Simulation summary

According to PET-OMAD-S (machine-learned potential), Ag2CdSnSe2S2 (Pm) has a mean atomic volume of 25.6 A^3/atom.

According to PBEsol, Sc3In3Ga2N8 (P2/m) (+2.4% biaxial strain in the (010) plane) has a mean atomic volume of 11.7 A^3/atom.

At the PBEsol level, RuPt3 (P4/mmm) shows a mean atomic volume of 14.6 A^3/atom.

At the PBEsol level, W2MnRu (Fm-3m) shows a mean atomic volume of 14.0 A^3/atom.